Q: What does LAK on r2SCAN geometries give for an O atom (bonded to 2 In and 1 Zn at 1.93 to 2.10 Å) in amorphous InGaZnO4 (cooled at 3 K/ps) (defect-free, quenched sample 3) (remark: such values missed their lab check; a learned potential made the glass)?
A: The quadrupole coupling C_Q of ¹⁷O is 3.88 MHz.